KAg2PTe4 [I-42m] | mBJ | mh* (harmonic average over directions): 0.522 m0